DFT results

LDA gives Al4GaIn3SbAs7 [Pm, #6] (remark: doubtful: it includes the strain energy of another functional's geometry) an In3GaAl4Sb8–In3GaAl4As8 mixing energy (Pm endmembers as reference) of 19.45 meV per atom. MACE-MPA-0 (machine-learned potential) predicts that a neutral As-on-Sb antisite defect (As_Sb) (site 3 of 4) in Ga4InAsSb4 [Cm, #8] (30 atoms per supercell, pure elements as reference) has an E_form of -0.22 eV. PET-OMAD-S (machine-learned potential) gives Mg3Rh2Cu [P4/mmm] a heat of formation of -0.32 eV/atom. r2SCAN predicts that a neutral Se-site vacancy (V_Se) (4-fold site) in ZnSnSe2 [Pmmn, #59] (32 atoms per supercell, pure elements as reference) has an E_form of 2.99 eV. PBEsol predicts that Pt4Au [C2/m] has a θD from the mean sound velocity of 224.4 K. PET-OMat-S (machine-learned potential) predicts that a neutral P-on-As antisite defect (P_As) in Al3InP3As [Pmm2, #25] (64 atoms per supercell, pure elements as reference) has an E_form of -0.29 eV. r2SCAN predicts that Mg9Si5 [P63/m, #176] has a heat of formation of -0.13 eV/atom. PBEsol gives Zn2LaBaSi2 [P-3m1, #164] (remark: without LO-TO splitting) an ω_max(Γ) of 308 cm^-1. OFR2 predicts that substitutional Mg on the Sc site (Mg_Sc) in NiAs-type scandium monotelluride [P63/mmc, #194] (25% Mg doping) has a density of electronic states g(E) within roughly 0.4 eV on either side of the Fermi level of 0.684 states/eV per atom. PBEsol predicts that the (010) surface of Pb4S3Se [P21/m] (10.5 Å film) has an ionization potential (IP) of 4.53 eV. vdW-DF-C09 gives P substituting for S in NaHS [R3m] (1 in 12) (remark: doubtful: it includes the strain energy of another functional's geometry) a ΔE_sub of 3.03 eV. r2SCAN gives substitutional Sb on the Si site (Sb_Si) in Ti2WC2Si [P63/mmc, #194] (1 out of 8) a density of electronic states g(E) within roughly 0.4 eV on either side of the Fermi level of 0.446 states/eV per atom.